| Crystal | Symmetry | Theory | Result |
|---|---|---|---|
| Zr4SeS7 | P3m1 | DFT (r2SCAN) | calculated density 3.78 g/cm^3; E_compound − E_competing phases 1 meV/atom; cohesive energy per atom 5.58 eV/atom |
| Al6PtPd2 | P1 | DFT (r2SCAN) | calculated density 6.38 g/cm^3; E_compound − E_competing phases 23 meV/atom; cohesive energy per atom 4.69 eV/atom; total density of states (TDOS) at E_F 0.30 per eV per atom |
| Lu15Ti7WO40H | P1 | r2SCANh | calculated density 7.07 g/cm^3 |
| AlNi2B2 | Cmmm | DFT (r2SCAN) | calculated density 6.03 g/cm^3; E_compound − E_competing phases 140 meV/atom; cohesive energy per atom 5.29 eV/atom; total density of states (TDOS) at E_F 0.22 per eV per atom |
| ReVBaO7 | P21 | DFT (r2SCAN) | calculated density 4.93 g/cm^3; E_compound − E_competing phases 19 meV/atom; cohesive energy per atom 5.89 eV/atom |
| Ba3BN3 | P4/mmm | DFT (r2SCAN) | calculated density 5.23 g/cm^3; E_compound − E_competing phases 0 meV/atom; cohesive energy per atom 4.81 eV/atom |
| Bi5Ag2Sr5 | C2/m | r2SCAN+rVV10 | calculated density 7.16 g/cm^3; E_compound − E_competing phases 34 meV/atom; cohesive energy per atom 3.23 eV/atom; total density of states (TDOS) at E_F 0.34 per eV per atom |
| SrBaLi2Sb2 | Pmc21 | DFT (r2SCAN) | calculated density 4.54 g/cm^3; E_compound − E_competing phases 12 meV/atom; cohesive energy per atom 3.14 eV/atom |